LDA predicts that bismuth incorporated on the tellurium sublattice (site 1 of 2) in titanium ditelluride (TiTe2) in P6_3mc (on 1 of 16 sublattice sites) has a density of states within about 0.4 eV of the Fermi energy of 0.532 states/eV per atom. r2SCAN+D3(BJ)-ATM gives the (010) surface of Ta5Pt intermetallic in Cmmm (13.5-Å-thick slab) a work function of 4.65 eV.